Calculated properties

With r²SCAN, we obtain for a silicon-for-aluminum substitution (site 1 of 2) in Al2 Mo3 W3 (space group #25) (substituted fraction x = 1/8) a lattice constant a of 4.918 Å, a unit-cell parameter b of 4.983 Å, a c-axis length of 4.955 Å, a ⟨d_NN⟩ (dopant site, 12-fold coordination) of 2.752 Å and a volume change per atom of -0.451 %.
With r²SCAN, we obtain for Co1 Mn1 P6 (space group #12) a lattice constant a of 10.99 Å, a unit-cell parameter b of 7.777 Å and a c-axis length of 7.844 Å.
With r²SCAN, we obtain for a tin-for-sulfur substitution (site 2 of 3) in wurtzite-stannite Cu2CdSiS4 (substituted fraction x = 1/16) a lattice constant a of 7.573 Å, a unit-cell parameter b of 6.517 Å, a c-axis length of 6.359 Å, a ⟨d_NN⟩ (dopant site, 4-fold coordination) of 2.602 Å and a volume change per atom of 2.625 %.
Calculations on an iron-for-zinc substitution in N3 Sc4 Zn1 (space group #194) (doped with 25% iron) with r²SCAN yield a lattice constant a of 3.181 Å, a c-axis length of 24.65 Å, a ⟨d_NN⟩ (dopant site, 12-fold coordination) of 3.064 Å and a volume change per atom of -0.571 %.
Calculations on a niobium-for-uranium substitution (next to 2 Fe and 12 Si) in Fe2 Si7 U3 (space group #10) (substituted fraction x = 1/6) with PBEsol yield a lattice constant a of 3.961 Å, a unit-cell parameter b of 3.930 Å, a c-axis length of 12.01 Å, a ⟨d_NN⟩ (dopant site, 14-fold coordination) of 2.851 Å and a volume change per atom of -1.920 %.
Calculations on Sr substituting for Y in YPtPdIn (space group P63mc) (1 in 8) with r²SCAN yield a lattice constant a of 4.572 Å, a c-axis length of 9.020 Å, a ⟨d_NN⟩ (dopant site, 8-fold coordination) of 3.089 Å and a volume change per atom of 1.144 %.
With r²SCAN, we obtain for a rhodium-for-titanium substitution in geikielite (MgTiO3) (substituted fraction x = 1/8) a lattice constant a of 5.058 Å, a c-axis length of 13.90 Å, a ⟨d_NN⟩ (dopant site, 6-fold coordination) of 2.004 Å and a volume change per atom of 0.270 %.
With r²SCAN, we obtain for As substituting for Ge (site 3 of 3) in ScMn6Ge6 (space group P6/mmm) (1 in 18) a lattice constant a of 5.102 Å, a c-axis length of 8.134 Å, a ⟨d_NN⟩ (dopant site, 8-fold coordination) of 2.654 Å and a volume change per atom of 0.069 %.